Calculated properties

We ran r²SCAN+rVV10 on the (210) surface of FeB-type TiSi in Pnma and found that its work function is 4.49 eV.
When the (111) surface of Ta3Rh in Pm-3n is calculated with DFT-PBEsol, the work function is 3.99 eV.
We ran DFT-r2SCAN on the (0001) surface of 6H-BaRuO3 in P63/mmc, no. 194 and found that its work function is 4.02 eV.
We ran DFT-r2SCAN on the (10-12) surface of hexagonal TaSi2 and found that its work function is 4.87 eV. Experimentally, TaSi2 (P6222) has a work function of 4.71 eV (298 K).
When the (112) surface of HfPtGe in Pnma, no. 62 is calculated with DFT-r2SCAN, the work function is 4.49 eV.
When the (101) surface of Zr4PtGa in P4/mcc is calculated with DFT-r2SCAN, the work function is 3.67 eV.
We ran DFT-PBEsol on the (100) surface of Ti4Zn2O in C2/m, no. 12 and found that its work function is 4.22 eV.
We ran DFT-PBEsol on the (112) surface of MgAlSi in Pnma, no. 62 and found that its work function is 3.99 eV.
We ran r²SCAN+rVV10 on the (0001) surface of Hf2O in P-31m and found that its work function is 4.11 eV.
When the (0001) surface of β1-Mg3In is calculated with DFT-r2SCAN, the work function is 3.71 eV.
We ran DFT-r2SCAN on the (100) surface of Ti4NbIn3 in I4/mmm, no. 139 and found that its work function is 4.53 eV.
We ran DFT (LDA) on the (0001) surface of La5Pb3 in P63/mcm, no. 193 and found that its work function is 2.69 eV.
We ran DFT-r2SCAN on the (331) surface of TiTaRe2 in Fm-3m, no. 225 and found that its work function is 4.38 eV.
When the (110) surface of Nb2Sn in I4/mmm, no. 139 is calculated with DFT-r2SCAN, the work function is 4.44 eV.
When the (132) surface of Nb3GaN in Cmcm, no. 63 is calculated with DFT-r2SCAN, the work function is 3.93 eV.
When the (010) surface of Sc3Co in Cmcm (no spin) is calculated with DFT-r2SCAN, the work function is 3.44 eV.
We ran DFT-PBEsol on the (112) surface of CrB-type HfAl in Cmcm, no. 63 and found that its work function is 4.06 eV.
We ran DFT-PBEsol on the (100) surface of Cr3GeN in P-421m, no. 113 and found that its work function is 3.83 eV.
When the (121) surface of LaNi2ZnAl4 in Immm, no. 71 (without spin polarization) is calculated with DFT-r2SCAN, the work function is 4.08 eV.
We ran DFT-r2SCAN on the (100) surface of Sc6GeS3 in P21/m, no. 11 and found that its work function is 2.88 eV.
When the (100) surface of AuSi in Pnma, no. 62 is calculated with DFT-r2SCAN, the work function is 4.89 eV.
When the (111) surface of Nb3B2 in P4/mbm is calculated with DFT-PBEsol, the work function is 4.42 eV. Experimentally, Nb3B2 (P4/mbm) has a work function of 3.3 eV (thermionic emission).
We ran DFT-r2SCAN on the (001) surface of Sr7Pb3N2 in I4/mmm, no. 139 and found that its work function is 3.26 eV.
When the (001) surface of Y5Ni2Te2 in Cmcm (no spin) is calculated with DFT-r2SCAN, the work function is 3.72 eV.
When the (010) surface of MAB phase Mn2AlB2 in Cmmm, no. 65 is calculated with DFT-r2SCAN, the work function is 3.99 eV.
When the (114) surface of Fe3Ni4Al in I4/mmm, no. 139 is calculated with DFT-r2SCAN, the work function is 4.87 eV.
When the (10-15) surface of Zr4GaN2 in P63/mmc, no. 194 is calculated with DFT-r2SCAN, the work function is 3.92 eV.
We ran DFT-r2SCAN on the (101) surface of B19 MoPt and found that its work function is 4.38 eV.
We ran DFT-r2SCAN on the (001) surface of Ti2Ge3Si in Pmma and found that its work function is 4.22 eV.
When the (213) surface of Nb5Si3 in I4/mcm, no. 140 is calculated with DFT-r2SCAN, the work function is 4.13 eV.
We ran DFT-r2SCAN on the (103) surface of CaPt2Ge2 in P4/nmm, no. 129 and found that its work function is 4.10 eV.
We ran DFT-r2SCAN on the (001) surface of V6O13 in C2, no. 5 and found that its work function is 5.20 eV.